Calculated properties

## Sc6As2SeS3 (space group C2/m)
DFT (r2SCAN) results
nearest neighbours (Sc–S): 2.58 Å
nearest neighbours (Sc–As): 2.67 Å
nearest neighbours (Sc–Se): 2.76 Å

## RbPbInBr6 (rubidium lead indium bromide) (space group P-31c)
r²SCAN+rVV10 results
nearest neighbours (In–Br): 2.69 Å
nearest neighbours (Pb–Br): 3.03 Å
nearest neighbours (Rb–Br): 3.36 Å

## Cs2LiMnBr6 (cesium lithium manganese bromide) (space group P-3m1)
r²SCAN+U+rVV10 results
nearest neighbours (Mn–Br): 2.59 Å
nearest neighbours (Li–Br): 2.69 Å
nearest neighbours (Cs–Br): 3.72 Å

## PbPtCl6 (lead platinum chloride) (space group R-3m)
r²SCAN+rVV10 results
nearest neighbours (Pt–Cl): 2.32 Å
nearest neighbours (Pb–Cl): 2.98 Å

## Zr6Zn23As (zirconium zinc arsenide) (space group Fm-3m)
DFT (r2SCAN) results
nearest neighbours (Zn–Zn): 2.51 Å
nearest neighbours (Zr–As): 2.61 Å

## CoTi3S6 (cobalt titanium sulfide) (space group P6322)
DFT (r2SCAN) results
nearest neighbours (Co–S): 2.39 Å
nearest neighbours (Ti–S): 2.44 Å

## SrLa2Co (space group P-3m1)
DFT (r2SCAN) results
nearest neighbours (La–Co): 2.78 Å
nearest neighbours (Sr–Sr): 4.13 Å

## Ca4Pd3Ag (space group P4/mmm)
DFT (r2SCAN) results
nearest neighbours (Ca–Pd): 3.04 Å
nearest neighbours (Ca–Ag): 3.11 Å